First-principles data

compound  system  method  remark  energy of reactive adsorption from the gas phase, negative for exothermic adsorption [eV]
Ti(OMe)4 adsorbed on Si(100)-(2×1), with one Cl on each dimer atom  coverage 0.85 per nm², reacted: TiC4H12O4Cl (with Cl from the surface, on Si)  r²SCAN+rVV10  not checked against measurements; counts from the monomer, though the vapour can be largely dimers; other products may be lower  -0.83
hydroxylated monoclinic ZrO₂(-111) (4.5 bridging OH per nm²) with adsorbed SiH₂Cl₂  coverage 0.75 per nm², reacted: split into SiH2 (on O) and 2 × Cl (on Zr), 2 Si-Cl bonds opened  ωB97M-V//r²SCAN+rVV10  not checked against measurements; other products may be lower  -2.07
InMe3 adsorbed on dried amorphous SiO2, with strained, exposed Si and 1.4 free OH per nm²  coverage 0.69 per nm², reacted: split into InC2H6 (on O) and CH3 (on Si), 1 In-C bond opened  ωB97M-V//r²SCAN+rVV10  the same calculation in r2SCAN+rVV10 missed its lab check; one small patch, and a learned potential made the glass; the surface is metastable, as it has a lower form; other products may be lower  -3.07
adsorbed SnCl₄ on clean CoSi₂(111) with a Si–Co–Si triple layer as the outermost layer  coverage 0.91 per nm², reacted: split into SnCl2 (on Co and Si) and 2 × Cl (on Co and Si), 2 Sn-Cl bonds opened  rev-vdW-DF2  not checked against measurements; other products may be lower  -3.09
(3-dimethylaminopropyl)dimethylindium adsorbed on bare amorphous InGaZnO4  coverage 0.86 per nm², reacted: split into InC6H15N (on O) and CH3 (on In), 1 In-C bond opened  HSE06-D3//r²SCAN+rVV10  not checked against measurements; one small patch, and a learned potential made the glass; other products may be lower  -2.67
AlCl₃ on GaN(10-10) where each outermost Ga holds one OH and each outermost N holds one H  coverage 1.01 per nm², reacted: split into AlOHCl2 (with OH from the surface, on O) and Cl (on Ga), 1 Al-Cl bond opened  rev-vdW-DF2//r²SCAN+rVV10  not checked against measurements; counts from the monomer, though the vapour can be largely dimers; other products may be lower  -2.32
OH adsorbed on 4H-SiC(0001), with one H on each top Si atom  coverage 1.02 per nm², reacted: OH2 (with H from the surface, unbound)  rev-vdW-DF2//r²SCAN+rVV10  not checked against measurements; other products may be lower  -1.65
SiH₂Cl₂ on bare alpha-Al₂O₃(0001)  coverage 0.73 per nm², reacted: split into SiH2 (on O) and 2 × Cl (on Al), 2 Si-Cl bonds opened  rev-vdW-DF2//r²SCAN+rVV10  not checked against measurements; other products may be lower  -2.89